First-principles data

* the reaction CH3CH2CH* → CH3CH2C* + H* on Al-terminated Ni2Al3(10-11): r²SCAN+rVV10//rev-vdW-DF2 (remark: the same calculation in rev-vdW-DF2 missed its lab check) transition-state energy relative to the adsorbed reactant 1.28 eV
* step with initial state cyclo[CCCHCHCHCH]* and final state CCHCHCHCHC* on Pt (111): RPBE//rev-vdW-DF2 transition-state energy relative to the adsorbed reactant 1.39 eV
* loss of one H atom from adsorbed CH$_{3}$C(CH)C(CH$_{2}$)CH$_{3}$ to the Al/Ru-terminated RuAl(110) surface, leaving CH$_{3}$C(CH)C(CH)CH$_{3}$* and H*: r²SCAN+rVV10//rev-vdW-DF2 (remark: the same calculation in rev-vdW-DF2 missed its lab check; the slab's lower magnetic state isn't used) transition-state energy relative to the adsorbed reactant 0.42 eV
* reaction Ti(C6H6)2* → Ti(cyclo[CCHCHCHCHCH])(C6H6)* + H* on Si/Ti-terminated Ti5Si3(0001): rev-vdW-DF2 (remark: this method missed its lab check; the program warned about an electronic state) transition-state energy relative to the adsorbed reactant 0.14 eV, transition-state energy relative to the gas-phase reactant -2.43 eV